Computed values

Task: estimate the r²SCAN result for LiO (space group P-6m2) (at 4 GPa).
Answer: relative volume change -4.101 %

Task: estimate the MACE-MPA-0 (machine-learned potential) result for Sc₂ZrN₃ (space group Immm, no. 71).
Answer: volume per atom 11.7 Å³ per atom